Calculations on tetragonal YSeS (space group P4/nmm) (wavelength: 633, thickness: 10) with PBE, from the optical spectrum yield a plasma energy of the free electrons of 5.72 eV.
With r2SCAN, from the optical spectrum, we obtain for tetragonal In2MgLi2 (space group P4/mbm) a plasma energy of the free electrons of 5.59 eV.
Calculations on vulcanite copper monotelluride with r2SCAN, from the optical spectrum yield a plasma energy of the free electrons of 5.12 eV.
With r2SCAN+rVV10, from the optical spectrum, we obtain for ZnBN (space group R-3m) a plasma energy of the free electrons of 4.99 eV.
Calculations on WRePt2 (space group P4/mmm) (wavelength: 633, thickness: 10) with PBE, from the optical spectrum yield a plasma energy of the free electrons of 5.53 eV.
Calculations on orthorhombic Cu4KAs (space group Cmcm) with r2SCAN+rVV10, from the optical spectrum yield a plasma energy of the free electrons of 3.81 eV.
Calculations on LiCdGa (space group Cmcm) with r2SCAN, from the optical spectrum yield a plasma energy of the free electrons of 7.49 eV.
Calculations on rhombohedral YSrS2 (space group R-3m) with r2SCAN, from the optical spectrum yield a plasma energy of the free electrons of 2.71 eV.
With r2SCAN, from the optical spectrum, we obtain for SrIn2Sn2 (space group C2/m) a plasma energy of the free electrons of 6.05 eV.
With r2SCAN, from the optical spectrum, we obtain for hexagonal YSrB4 (space group P6/mmm) a plasma energy of the free electrons of 3.69 eV.
Calculations on Y2NH2 (space group P-3m1) (wavelength: 633, thickness: 10) with PBE, from the optical spectrum yield a plasma energy of the free electrons of 3.63 eV.
Calculations on orthorhombic PtSc2 (space group Pnma) with r2SCAN, from the optical spectrum yield a plasma energy of the free electrons of 2.18 eV.
With PBEsol, from the optical spectrum, we obtain for trigonal SnPd3Mg3Sb2 (space group P3m1) (wavelength: 633, thickness: 10) a plasma energy of the free electrons of 5.53 eV.
With r2SCAN, from the optical spectrum, we obtain for Mg2RuZn (space group Fm-3m) a plasma energy of the free electrons of 5.42 eV.
Calculations on rhombohedral Zr3BeN4 (space group R3m) (wavelength: 633, thickness: 10) with r2SCAN, from the optical spectrum yield a plasma energy of the free electrons of 4.15 eV.
With r2SCAN, from the optical spectrum, we obtain for NbMoS4 (space group P-6m2) a plasma energy of the free electrons of 2.21 eV.
With r2SCAN+rVV10, from the optical spectrum, we obtain for hexagonal NbBaS3 (space group P63/mmc) a plasma energy of the free electrons of 2.24 eV.
Calculations on NaHfSe2 (space group P-3m1) (wavelength: 633, thickness: 10) with r2SCAN, from the optical spectrum yield a plasma energy of the free electrons of 4.06 eV.
Calculations on Cs2AgBr4 (space group I4/mmm) with r2SCAN, from the optical spectrum yield a plasma energy of the free electrons of 1.63 eV.
Calculations on orthorhombic W2CaO6 (space group Pmn21) with r2SCAN, from the optical spectrum yield a plasma energy of the free electrons of 5.27 eV.
Calculations on SrPdCd2 (space group Cmcm) with r2SCAN, from the optical spectrum yield a plasma energy of the free electrons of 4.59 eV.
Calculations on Ca2PdIn (space group Fm-3m) with r2SCAN, from the optical spectrum yield a plasma energy of the free electrons of 6.13 eV.
With PBE, from the optical spectrum, we obtain for cubic Sn3SrSb4 (space group Pm-3m) (wavelength: 633, thickness: 10) a plasma energy of the free electrons of 4.84 eV.
Calculations on TiPt2Al3 (space group Pn-3m) with r2SCAN, from the optical spectrum yield a plasma energy of the free electrons of 3.14 eV.
With r2SCAN+rVV10, from the optical spectrum, we obtain for tetragonal Sn2InSr (space group I4/mcm) a plasma energy of the free electrons of 4.44 eV.
Calculations on tetragonal Al4Pt4Mg (space group P4/m) (wavelength: 633, thickness: 10) with PBE, from the optical spectrum yield a plasma energy of the free electrons of 5.24 eV.
Calculations on monoclinic PtLu5Te4 (space group C2/m) with r2SCAN+rVV10, from the optical spectrum yield a plasma energy of the free electrons of 2.34 eV.
Calculations on hexagonal ZnSr (space group P63/mmc) with r2SCAN, from the optical spectrum yield a plasma energy of the free electrons of 3.00 eV.
Calculations on hexagonal Co6MgP4 (space group P-6m2) with r2SCAN, from the optical spectrum yield a plasma energy of the free electrons of 2.33 eV.
Calculations on ZrTe3 (space group P21/m) (wavelength: 633, thickness: 10) with r2SCAN, from the optical spectrum yield a plasma energy of the free electrons of 3.83 eV.
Calculations on Pt5CdAs (space group P4/mmm) with r2SCAN+rVV10, from the optical spectrum yield a plasma energy of the free electrons of 4.48 eV.
With r2SCAN+rVV10, from the optical spectrum, we obtain for rhombohedral Na4H2Cl (space group R-3m) a plasma energy of the free electrons of 2.31 eV.